Simulation summary

r2SCAN+rVV10 run on the (001) surface of monoclinic (P21/c) ZrO2, with water at a chemical potential of -1.5 eV from a free molecule's energy at 0 K, lowest termination found (remark: this method missed its lab check) finished: surface energy = 1.44 J/m²
HSE06 hybrid DFT run on carbon (space group Fd-3m, No. 227), substitutional fluorine atom (F_C), electrically neutral, paramagnetic with 1 unpaired e⁻ (remark: its small supercell probably lowers the symmetry; from a small supercell, whose images affect the defect strongly) finished: distance from F to C (the nearest C) = 1.35 Å, stretching force constant between F and C (the nearest C) = 26.9 eV/Å², distance from F to C (the 2nd nearest C) = 1.98 Å, stretching force constant between F and C (the 2nd nearest C) = 6.3 eV/Å², distance from F to C (the 3rd nearest C) = 1.99 Å, stretching force constant between F and C (the 3rd nearest C) = 8.2 eV/Å²
CCSD(T)//ωB97X-D3(BJ) run on gas-phase ion-pair formation e⁻ + nBuOH → nBu⁺ (rearranged) + OH⁻ + e⁻, parent molecule: 1-butanol (remark: not checked against measurements) finished: thermochemical threshold energy at 0 K = 9.32 eV
rev-vdW-DF2//r2SCAN+rVV10 run on pristine Cu(111), reaction Ru(dmbd)(CO)3 → Ru(dmbd)(CO)2* + CO* (Ru(dmbd)(CO)3 = tricarbonyl(2,3-dimethylbutadiene)ruthenium) at a full inhibitor layer of 3-hexyne (bound by hexyne → C6H9* + ½ H2; 2.7 per nm²), less one molecule per cell,, supercell area of 1.48 nm² (remark: not checked against measurements; the inhibitors move aside, over an unknown barrier; the top may be a constrained point on the way into the layer) finished: transition-state energy (relative to the separated reactants) = 0.52 eV
PBEsol ΔSCF on r2SCAN geometries run on m-hafnium(IV) oxide, defect pair of hydrogen in an interstitial position and carbon substituting for oxygen (H_i–C_O), charge -1, on the O site with 4 Hf at 2.14 to 2.25 Å, atom: C with 1 H at 1.11 Å, 4 Hf at 2.16 to 2.25 Å and 4 O at 2.65 to 2.77 Å, part of the defect (remark: such values missed their lab check) finished: core-level C 1s binding-energy shift (relative to interstitial C at charge +4) = -10.44 eV
rev-vdW-DF2 run on surface reaction CH4_ads → CH3_ads + H_ads on NiSi(010) terminated by both Ni and Si atoms (axis convention b < a < c) (remark: this method missed its lab check) finished: activation barrier from the adsorbed reactant = 1.24 eV, energy of the transition state relative to the gas-phase reactant = 1.12 eV
RPBE ΔSCF on r2SCAN+rVV10 geometries run on bare Ir(111) surface, C atom (in C9H15Pt; bonded to H, 2 C and Pt, and to Ir of the surface; one of 2 alike) of the adsorbed product of the step Pt(MeCp)Me3 → C9H15Pt* + H* (Pt(MeCp)Me3 dissociates at a C-H bond of the ring's methyl), coverage = 0.98/nm2 (remark: its lab check passed, but had no case like this; the product may have lower forms) finished: core-level C 1s binding energy (from the Fermi level, calibrated to one measured line) = 284.66 eV
r2SCAN meta-GGA run on alpha-quartz silicon(IV) oxide (space group P3221, No. 154), defect pair of copper in an interstitial position and sulfur substituting for oxygen (Cu_i–S_O), charge +1, atom: Cu with 3 O at 1.97 to 2.30 Å and 1 S at 2.13 Å, part of the defect finished: Bader charge of Cu (ground state) = 0.63 e
r2SCAN meta-GGA run on HfNi4P2 (space group P42/mnm, No. 136), r2SCAN-optimized geometry finished: product ρλ of resistivity and mean free path (constant mean free path, along a) = 12.4 ×10⁻¹⁶ Ω m², product ρλ of resistivity and mean free path (constant mean free path, along c) = 11.0 ×10⁻¹⁶ Ω m², product ρλ of resistivity and mean free path (constant mean free path, from the conductivity's mean over directions) = 11.9 ×10⁻¹⁶ Ω m²
optB88-vdW//r2SCAN+rVV10 run on pristine Ru(0001), reaction [CH3S]* + Ru(tmm)(CO)3 → [CH3S]Ru(tmm)(CO)2* + CO (Ru(tmm)(CO)3 = tricarbonyl(trimethylenemethane)ruthenium) at a full inhibitor layer of methanethiol (bound by MeSH → CH3S* + ½ H2; 6.3 per nm²), less one molecule per cell,, supercell area of 1.57 nm² (remark: not checked against measurements; a spectator ligand has slipped on or left its metal; the separated products may be too high) finished: reaction energy (from the separated reactants to the separated products) = 0.67 eV
binary-encounter-Bethe (BEB) theory on Hartree-Fock orbitals with an ωB97M-V threshold run on gaseous SiF(OMe)3, name: fluorotrimethoxysilane (remark: not checked against measurements) finished: total electron-impact ionization cross section at 100 eV = 15.4 Å², total electron-impact ionization cross section at 200 eV = 13.1 Å², total electron-impact ionization cross section at 500 eV = 8.07 Å², total electron-impact ionization cross section at 1000 eV = 4.99 Å²
transition-state theory on r2SCAN+rVV10 run on H-covered Si(001)-2×1, reaction SiHCl(g) + H* → SiH2Cl* (insertion in a surface bond) at a surface Si atom, 2.36 nm² cell (remark: not checked against measurements) finished: log10 of the rate constant of crossing the barrier in s⁻¹ (from the adsorbed state, 400 °C) = 11.8, log10 of the rate constant of crossing the barrier in s⁻¹ (from the adsorbed state, 600 °C) = 12.0, log10 of the rate constant of crossing the barrier in s⁻¹ (from the adsorbed state, 800 °C) = 12.2, log10 of the rate constant of crossing the barrier in s⁻¹ (from the adsorbed state, 1000 °C) = 12.3
scalar-relativistic ωB97M-V run on chlorine–tantalum neutral-atom pair in isolation, lowest electronic state found, head-on collision, vs. center-of-mass energy (remark: not checked against measurements; lacks spin-orbit coupling, which matters here) finished: distance of closest approach (at 1 eV) = 1.718 Å, distance of closest approach (at 3 eV) = 1.660 Å, distance of closest approach (at 10 eV) = 1.525 Å, distance of closest approach (at 30 eV) = 1.327 Å, distance of closest approach (at 100 eV) = 1.063 Å
DFT-LDA run on antipolar orthorhombic (Pbca) ZrO2 with Ge on 12.5% of the cation sites, with the dopants filling adjacent cation planes in turn, normal to the polar phase's c axis, Zr28Ge4O64 periodic cell, no epitaxial constraint, relaxed lattice (remark: not checked against measurements) finished: shortest edge of the pseudocubic cell = 4.970 Å, middle edge of the pseudocubic cell = 4.975 Å, longest edge of the pseudocubic cell = 5.188 Å
HSE06 on r2SCAN geometries run on amorphous InGaZnO4 of low density (5.53 g/cm³), Zn atom (bonded to 4 O at 1.86 to 2.06 Å), defect-free, quenched sample 6 (remark: such values missed their lab check; a learned potential made the glass) finished: quadrupole coupling C_Q of ⁶⁷Zn = -24.8 MHz
r2SCAN+rVV10 run on tetragonal (P42/nmc) HfO2 with Ce on 6.25% of the cation sites, clamped to the polar phase's (001) plane at -1% biaxial strain, in its own lowest orientation, one quasi-random Hf30Ce2O64 cell (remark: this method missed its lab check) finished: energy relative to the polar Pca21 film = 67.4 meV per formula unit
HSE06-D3(BJ)//r2SCAN+rVV10 with a ωB97M-V cluster correction run on β-Si3N4(0001) with 6.0 NH2 and 6.0 NH per nm², etch step (*N)2(*NH)Si(OH) + H2O(g) → (*N)2Si(OH)2···*NH2 (H2O adding across the Si-N back bond (to *NH), with a neighbouring group of the surface as the proton's relay), 1.50 nm² cell (remark: r2SCAN+rVV10 missed its lab check on barriers) finished: activation barrier (from the adsorbed state) = 2.19 eV, transition-state energy (relative to the separated reactants) = 1.67 eV, reverse barrier = 0.61 eV
harmonic transition-state theory on RPBE//rev-vdW-DF2 run on the reaction SiFI2* → SiI2* + F* on Si-terminated C54-TiSi2(111) finished: log10 of the forward rate constant in s⁻¹ (200 °C) = 7.4, log10 of the forward rate constant in s⁻¹ (300 °C) = 8.3, log10 of the forward rate constant in s⁻¹ (400 °C) = 9.0, log10 of the backward rate constant in s⁻¹ (300 °C, per site at unit coverages) = 9.2
B2GP-PLYP-D3(BJ)//ωB97X-D3(BJ) run on the gas-phase dissociation InMe(O2CH) → In(O2CH) + CH3 (remark: not checked against measurements) finished: bond dissociation energy at 0 K = 0.61 eV
r2SCAN on HSE06 geometries run on β-gallium sesquioxide (space group C2/m, No. 12), defect pair of carbon substituting for oxygen and carbon substituting for oxygen (C_O–C_O), charge -1, spin 1/2, on the O site with 3 Ga at a mean 1.87 Å and the O site with 3 Ga at a mean 1.87 Å, about C2h symmetry, nucleus: C with 1 C at 1.47 Å and 3 Ga at 1.99 Å, part of the defect and with the most spin, mean of 2 alike finished: net spin on the atom (in its Voronoi cell) = 0.277 electrons
r2SCAN+rVV10 run on a single C adatom on bare tetragonal W2N(001), of the β-Mo2N type (remark: not checked against measurements; the adatom is metastable, as it's lower once it enters or rearranges the surface; the slab's magnetism may be an artefact; the surface is metastable, as it has a lower form) finished: adsorption energy from the free atom (negative if bound) = -7.879 eV
r2SCAN + defect scattering theory run on rhodium aluminide (space group Pm-3m, No. 221), H substituting for Rh in an off-center position (remark: not checked against measurements) finished: residual resistivity in the dilute limit = 9.85 μΩ cm per at.%
r2SCAN+rVV10 run on Zr impurity replacing Hf at the 180° DW on (110) in the polar o-phase (Pca2_1) of Hf0.5Zr0.5O2, with the tetragonal pattern reversed and the polar layers in register, cations ordered in planes that alternate along c, charge 0, defect at (0, 0, 0) of the non-polar parent's cell, one defect per 74 Å² of wall (remark: not checked against measurements) finished: binding energy to the wall (positive if they attract) = 0.001 eV, size of its energy difference between the two domains = 0.000 eV
DD-PBE0 on HSE06 geometries run on cubic gallium monoarsenide, defect pair of an arsenic-site vacancy and nitrogen substituting for arsenic (V_As–N_As), charge 0, spin 1/2, about C1 symmetry, nucleus: As with 4 Ga at 2.44 to 2.56 Å, 2.56 Å from the atom with the most spin (remark: this charge is never the stable one) finished: net spin on the atom (in its Voronoi cell) = 0.073 electrons
PBE0-D3(BJ)/SMD//B3LYP-D4 run on hydrolytic cleavage of the boron–nitrogen bond of the SiBN model compound B(OH)2-NHSiH3 by H3O⁺ in aqueous acid, 1 M etchant, 3 more waters treated explicitly, associative channel (remark: this method missed its lab check) finished: Gibbs energy barrier at 25 °C (largest rise from the reactants or any minimum reached first) = 53.9 kJ/mol, log10 of the Eyring rate per bond in s⁻¹ (25 °C, 1 mol/L of etchant) = 3.4
rev-vdW-DF2 run on CH3CH2CH* dissociation to CH3CH2C* + H* on the Al3Sc(111) surface exposing both Al and Sc finished: C-H distance in the transition state (breaking bond) = 1.71 Å, magnitude of the transition state's imaginary frequency (rigid slab) = 1008 cm-1, net Bader charge on the adsorbate in the transition state = -1.92 e, zero-point correction to the forward barrier = -0.17 eV
DFT (PBEsol) run on ZrO2 (polar orthorhombic, No. 29) doped with Gd on 12.5% of cation sites and F on 6.25% of anion sites, zero pressure, one Zr28Gd4O60F4 SQS finished: mean static permittivity (at fixed strain) = 25.6, static permittivity along the long axis a (at fixed strain) = 22.1, static permittivity along b (at fixed strain) = 27.2, static permittivity along the polar axis c (at fixed strain) = 27.4
PBEsol on r2SCAN+rVV10 geometries run on tetragonal PbTiO3(001) film (space group P4mm) between two short-circuited SrO-terminated SrNbO3(001) electrodes, 17 cation planes with TiO2 outermost, SrNbO3 (Pm-3m perovskite) strained to the film's in-plane cell, sharp-interface monodomain model (remark: the same calculation in HSE06 missed its lab check; sensitive to the k-mesh; carriers spilled into the film in r2SCAN+rVV10, so barriers and fields reflect a pinned band edge, not the interface) finished: electron barrier (interface that the polarization points away from) = -0.03 eV, electron barrier (interface that the polarization points toward) = -0.56 eV, hole barrier (interface that the polarization points away from) = 1.59 eV, hole barrier (interface that the polarization points toward) = 2.12 eV
HSE06 on r2SCAN geometries run on amorphous In-Ga oxide (In:Ga = 3:1), O atom (bonded to 4 In; 3.56 Å from the defect) at an O vacancy (charge +2; the missing O was bonded to 3 In; nearest metals In at 2.3 Å, In at 2.4 Å, In at 2.5 Å, In at 2.8 Å and Ga at 3.7 Å) (remark: such values missed their lab check; a learned potential made the glass) finished: quadrupole coupling C_Q of ¹⁷O = 2.76 MHz
RPBE on r2SCAN+rVV10 geometries run on (0001)-oriented wurtzite Al0.67Sc0.33N between shorted (111)-oriented aluminum electrodes, 8 cation planes thick, ordered alloy with zigzag chains of the rarer cation, fcc Al strained to fit the film, abrupt single-domain model, with 2/3 N added for each outermost cation at its top interface, polarized toward the top interface (remark: the same calculation in HSE06 missed its lab check; an electrode reconstructed) finished: electron barrier (interface that the polarization points away from) = 0.83 eV, electron barrier (interface that the polarization points toward) = 0.85 eV, hole barrier (interface that the polarization points away from) = 2.19 eV, hole barrier (interface that the polarization points toward) = 2.17 eV
transition-state theory on HSE06-D3(BJ)//r2SCAN+rVV10 run on H-terminated 4H-SiC(0001), reaction SiH2Cl2(g) + H* → SiH2Cl* + HCl(g) (exchange with a surface group; the two bonds swap partners) at a surface Si atom, surface supercell of 0.98 nm² (remark: not checked against measurements) finished: log10 of the rate of crossing the barrier in s⁻¹ (from the gas at 1 Torr, per free site, 1100 °C) = -7.2, log10 of the rate of crossing the barrier in s⁻¹ (from the gas at 1 Torr, per free site, 1350 °C) = -5.7, log10 of the rate of crossing the barrier in s⁻¹ (from the gas at 1 Torr, per free site, 1600 °C) = -4.5
PBEsol on rescaled r2SCAN geometries (VASP) run on AlSb (space group F-43m), C on Al's site at the intrinsic stacking fault on (111), charge +1 (remark: not checked against measurements; uncertain by about 0.005 eV from the potential step across the fault) finished: segregation energy (on the site nearest the fault plane, negative if bound, from the side of the polar fault on which the guest's energy is lower) = 0.007 eV, segregation energy (on the lowest site near the fault, negative if bound, from the side of the polar fault on which the guest's energy is lower) = -0.018 eV